DFT results

α-cristobalite SiO2(101) surface with 4.9 single silanols/nm², etch step (*O)3Si(OH) + H2O(g) + NH3(g) → (*O)2Si(OH)2 + *OH + NH3(g) (H2O breaking the Si-O back bond, with NH3 as the proton's relay), 1.63 nm² surface cell by HSE06-D3(BJ)//r²SCAN+rVV10 (remark: r2SCAN+rVV10 missed its lab check on barriers) => E_act (adsorbed reactants → TS) 1.12 eV, E(TS) − E(separated reactants) -0.15 eV, E(TS) − E(adsorbed products) 0.30 eV
clean Si(001) 2×1, reaction PCl3(g) → PCl2* + Cl* (dissociative adsorption; the two halves go to opposite ends of two neighbouring dimers) at whichever two nearby dimer atoms give the lowest path (bare Si and bare Si), 2.36 nm² surface cell by rev-vdW-DF2//r²SCAN+rVV10 (remark: r2SCAN+rVV10 missed its lab check on barriers) => barrier height referenced to the adsorbed state 0.26 eV, apparent activation energy (TS relative to the separated reactants) -0.56 eV, energy barrier of the reverse step 2.10 eV
Si0.5Ge0.5(100)-(2×1), with one H on each dimer atom, reaction Si-H* + HfCl4 → Si-HfCl3* + HCl (ligand exchange on a hydrogen-ended surface), 1.22 nm² cell by HSE06-D3(BJ)//r²SCAN+rVV10 (remark: not checked against measurements; one random arrangement of the alloy) => barrier height referenced to the adsorbed state 1.59 eV, apparent activation energy (TS relative to the separated reactants) 0.89 eV, reverse activation barrier measured from the adsorbed final state 0.21 eV, Ea,overall incl. desorption (largest energy increase from any state to a later one) 1.79 eV
amorphous Si3N4, surface groups: 4.3 NH2/nm² + 4.3 NH/nm², reaction N-H* + SiH3(nBu) → N-SiH2(nBu)* + H2 (SiH3(nBu) = butylsilane), 1.16 nm² supercell by rev-vdW-DF2//r²SCAN+rVV10 (remark: r2SCAN+rVV10 missed its lab check on barriers; its edge-sharing tetrahedra may be unusually reactive; one patch of a glass that a learned potential made; the slab has a lower form) => surface reaction barrier starting from the adsorbed state 1.52 eV, apparent barrier (transition state vs. separated reactants) 0.93 eV
amorphous HfO2 with 6.7 OH per nm², reaction O-H* + Hf(NMe2)4 → O-Hf(NMe2)3* + HNMe2 (Hf(NMe2)4 = tetrakis(dimethylamido)hafnium) at a full inhibitor layer of 1,3-dimethylimidazol-2-ylidene (bound by IMe + H* → C5H9N2*; 0.8 per nm²), 1.19 nm² cell by HSE06-D3(BJ)//r²SCAN+rVV10 (remark: not checked against measurements; crowded by its periodic images; one patch of a glass that a learned potential made) => surface reaction barrier starting from the adsorbed state 0.15 eV
Ge(111) with a monolayer of H (one on each outermost Ge atom), etch step (*Ge)3GeH + H2O(g) + H2O(g) → (*Ge)3Ge(OH) + H2(g) + H2O(g) (H2O replacing H, with a second H2O as the proton's relay), 1.25 nm² surface cell by HSE06-D3(BJ)//r²SCAN+rVV10 with a CCSD(T) cluster correction (remark: r2SCAN+rVV10 missed its lab check on barriers) => E_act (adsorbed reactants → TS) 2.08 eV, E(TS) − E(separated reactants) 1.65 eV, E(TS) − E(adsorbed products) 1.95 eV, effective activation energy Ea,eff (largest rise from any state to any subsequent state, desorption included) 2.08 eV
uncovered Ru(0001) surface, reaction MoO2Cl2 → MoO2Cl* + Cl* (dissociative adsorption), 1.01 nm² surface cell by r²SCAN+rVV10 (remark: this method missed its lab check on barriers; no saddle was found; the barrier from the intact adsorbed state is unknown) => activation energy from the start of the reaction path 0.00 eV
a-GeS2, reaction Ge-S + HF → Ge-F + H-S of one molecule with one Ge-S bond, for the bond that gave the lowest TS in the search by r²SCAN+rVV10 (remark: barely checked against measurements; a learned potential made the glass; probably about 0.2 eV too low, to judge by coupled cluster on molecules; the molecule may have easier ways to react; a higher saddle may lie on the way) => ETS − E(lowest state of the molecule beside the bond) 0.18 eV
hydroxyl-covered α-Al2O3(0001) surface bearing 15.3 bridging OH groups nm⁻², reaction O-H* + O-SiH2(NHtBu)* → (O)2SiH2* + tBuNH2 (later ligand exchange; following O-H* + SiH2(NHtBu)2 → O-SiH2(NHtBu)* + tBuNH2; the grafted Si is bonded to one O of the surface), 1.37 nm² surface cell by RPBE//r²SCAN+rVV10 (remark: r2SCAN+rVV10 missed its lab check on barriers; a higher saddle may lie on the way) => energy barrier 1.03 eV
a-Ta2O5 with a surface OH coverage of 4.7 per nm², reaction Ru(EtCp)(dmpd) → Ru(EtCp)* + dmpd* (Ru(EtCp)(dmpd) = (2,4-dimethylpentadienyl)(ethylcyclopentadienyl)ruthenium), 1.27 nm² supercell by optB88-vdW//r²SCAN+rVV10 (remark: r2SCAN+rVV10 missed its lab check on barriers; a lower path may exist; one patch of a glass that a learned potential made; the slab has a lower form) => surface reaction barrier starting from the adsorbed state 2.78 eV, apparent barrier (transition state vs. separated reactants) 1.18 eV